Calculated properties

formula & symmetry & functional & estimated lowest 4f→5d absorption energy of Ce³⁺ [eV] \\
\hline
cubic Al$_{6}$O$_{13}$Sr$_{4}$ & I$\bar{4}$3m, cubic & r2SCAN+U ΔSCF, scaled to measurement & 3.76 \\